First-principles data

K2Li2TiS4 (potassium lithium titanium sulfide) (space group P1, #1) | MACE-MPA-0+D3(BJ) (machine-learned potential) | Θ_D (elastic): 280.1 K
lutetium digermanate (Lu2Ge2O7) (space group C2/m, #12) | SevenNet-0 (machine-learned potential) | Θ_D (elastic): 390.6 K
intermetallic Co2NiAgAl4 (space group Cmmm, #65) | DFT (PBEsol) | Θ_D (elastic): 479.6 K
galaxite (manganese(II) aluminate) | hybrid DFT (HSE06) (remark: not the ground state) | Θ_D (elastic): 705.7 K
intermetallic Nb2WMo8 (space group C2/m, #12) | DFT (PBEsol) | Θ_D (elastic): 437.3 K
La2N3OTa (space group Immm, #71) | DFT (PBEsol) | Θ_D (elastic): 458.9 K
BeCdSSe (space group P3m1, #156) | DFT (PBEsol) | Θ_D (elastic): 283.4 K
Ti9InGa2N3 (titanium indium gallium nitride) (space group P-3m1, #164) | SevenNet-0 (machine-learned potential) | Θ_D (elastic): 458.4 K
Cu5AgO2 (copper silver oxide) (space group Cm, #8) | MACE-MPA-0 (machine-learned potential) | Θ_D (elastic): 240.8 K
intermetallic RuCu5 (space group Pm, #6) | DFT (PBEsol) | Θ_D (elastic): 375.0 K
SrMn2F6 (space group C2/m) | DFT (PBEsol) (remark: not the ground state) | Θ_D (elastic): 291.5 K
Mn4Co3Ni (space group Fmm2) | MACE-MPA-0 (machine-learned potential) | Θ_D (elastic): 478.7 K